r2SCAN+rVV10 gives the band of the bend of CH bonded to two C and Hf (mixed with the C-C stretch of CH bonded to two C and Hf; the 4th highest in wavenumber of 6 such; 2 modes per cell) at the reacting site after the step O-H* + HfCp(NMe2)3 → O-Hf(C5H5)(NMe2)2* + HNMe2 on alpha-cristobalite SiO2 (101) surface carrying 4.9 × 10¹⁴ single silanols/cm² (1.6 nm² cell) (remark: the product may have lower forms) a contrib. of named motion to band of 59 %.